DFT results

According to optB88-vdW//rev-vdW-DF2, the reaction H2* → 2 H* on Al-terminated θ-CuAl2(001) precovered with 15.7 Al per nm² (1.46 nm² cell) (remark: the same calculation in rev-vdW-DF2 missed its lab check on clean surfaces' barriers; the surface itself rearranges) has a reverse reaction barrier with respect to separately adsorbed products of 0.95 eV, an Ea,app (from the gas-phase reactant) of 0.71 eV and a transition-state energy relative to that on the clean surface, both referenced to the gas phase of 0.09 eV.